Calculations on substitutional iron on the lanthanum site (Fe_La) in A-La2O3 with hybrid DFT (HSE06) (remark: a further charge may be stable; a charge may not be stable; this method missed its lab check) yield a lowest stable charge of -3 e.
Calculations on the argon interstitial (Ar_i) in α-As2Se3 with r²SCAN+rVV10 with HSE06 band edges (remark: the carriers may be the host's own; a lower state may be missing) yield a lowest stable charge of -2 e.